{"compound": "germanium-I", "system": "point defect Co_Ge, at the measured lattice, charge -2, spin 3/2, about Td symmetry, nucleus: Co with 4 Ge at 2.35 to 2.36 Å, part of the defect and with the most spin", "method": "HSE", "remark": "not checked against measurements", "⁵⁹Co nuclear quadrupole coupling constant [MHz]": 0.00}
{"compound": "anatase TiO2", "space_group": "I41/amd", "system": "Co on Ti's site, charge +2, spin 3/2, about C1 symmetry, nucleus: Co with 6 O at 1.76 to 1.93 Å, part of the defect and with the most spin", "method": "PBEsol on HSE06 geometries", "remark": "not checked against measurements; a lower, rearranged state exists; another electronic state than HSE06's", "⁵⁹Co nuclear quadrupole coupling constant [MHz]": -44.9}